DFT (r2SCAN) run on ordered ScMg0.5Zn1.5 in #123 finished: electrons per atom (filled shells, Sc 3d) = 2.2, band centre from the Fermi level (filled shells, Sc 3d) = -1.67 eV, electrons per atom (filled shells, Zn 3d) = 10, band centre from the Fermi level (filled shells, Zn 3d) = -7.44 eV
r2SCAN+rVV10 run on KNa2YBr6 in R3 finished: electrons per atom (filled shells, K 3p) = 6.0, band centre from the valence band top (filled shells, K 3p) = -11.52 eV, electrons per atom (filled shells, Y 4d) = 1.6, electrons per atom (filled shells, Br 4p) = 5.6, band centre from the valence band top (filled shells, Br 4p) = -0.92 eV
DFT (r2SCAN) run on TlBa2TaO6 in #87 finished: electrons per atom (filled shells, Ta 5d) = 2.4, band centre from the valence band top (filled shells, Ta 5d) = -3.16 eV, electrons per atom (filled shells, O 2p) = 5.1, band centre from the valence band top (filled shells, O 2p) = -1.69 eV
DFT (r2SCAN) run on Nb6InSn in #200 finished: electrons per atom (filled shells, Sn 5s) = 1.2, band centre from the Fermi level (filled shells, Sn 5s) = -8.34 eV, electrons per atom (filled shells, Sn 5p) = 2.8, band centre from the Fermi level (filled shells, Sn 5p) = -3.21 eV
DFT (r2SCAN) run on NaBa3AuO6 in R-3c finished: electrons per atom (filled shells, Ba 5p) = 5.9, band centre from the valence band top (filled shells, Ba 5p) = -10.62 eV, electrons per atom (filled shells, Au 5d) = 8.2, band centre from the valence band top (filled shells, Au 5d) = -5.16 eV, electrons per atom (filled shells, O 2p) = 5.2, band centre from the valence band top (filled shells, O 2p) = -1.43 eV
DFT (r2SCAN) run on Zn5Ga2Al in #55 finished: electrons per atom (filled shells, Zn 3d) = 10, band centre from the Fermi level (filled shells, Zn 3d) = -7.93 eV, electrons per atom (filled shells, Ga 4s) = 1.5, band centre from the Fermi level (filled shells, Ga 4s) = -6.53 eV, electrons per atom (filled shells, Ga 4p) = 3.0, band centre from the Fermi level (filled shells, Ga 4p) = -4.18 eV
r2SCAN+rVV10 run on ordered RbMg0.5Zn0.5Bi in #72 finished: electrons per atom (filled shells, Bi 6p) = 4.7, band centre from the valence band top (filled shells, Bi 6p) = -1.82 eV
r2SCAN+rVV10 run on AsP3 in Cm finished: electrons per atom (filled shells, As 4s) = 1.7, band centre from the valence band top (filled shells, As 4s) = -11.27 eV, electrons per atom (filled shells, As 4p) = 3.1, band centre from the valence band top (filled shells, As 4p) = -4.66 eV, electrons per atom (filled shells, P 3p) = 3.3, band centre from the valence band top (filled shells, P 3p) = -4.74 eV
DFT (r2SCAN) run on MoPd7 in #139 finished: electrons per atom (filled shells, Mo 4d) = 4.9, band centre from the Fermi level (filled shells, Mo 4d) = -3.22 eV, electrons per atom (filled shells, Pd 4d) = 9.2, band centre from the Fermi level (filled shells, Pd 4d) = -2.96 eV
DFT (r2SCAN) run on KCO2N5 in #14 finished: electrons per atom (filled shells, N 2p) = 3.0, band centre from the valence band top (filled shells, N 2p) = -3.41 eV
DFT (r2SCAN) run on HoZn3 in #62 finished: electrons per atom (filled shells, Ho 5d) = 2.9, band centre from the Fermi level (filled shells, Ho 5d) = -2.07 eV, electrons per atom (filled shells, Zn 3d) = 9.9, band centre from the Fermi level (filled shells, Zn 3d) = -7.34 eV
DFT (r2SCAN) run on ScZrSb in #139 finished: electrons per atom (filled shells, Sc 3d) = 1.9, band centre from the Fermi level (filled shells, Sc 3d) = -1.66 eV, electrons per atom (filled shells, Zr 4d) = 3.3, band centre from the Fermi level (filled shells, Zr 4d) = -1.59 eV, electrons per atom (filled shells, Sb 5s) = 1.5, band centre from the Fermi level (filled shells, Sb 5s) = -10.11 eV